First-principles data

1. LaNb3Mo (P4/nmm), (001) slab: DFT-PBE work function 2.69 eV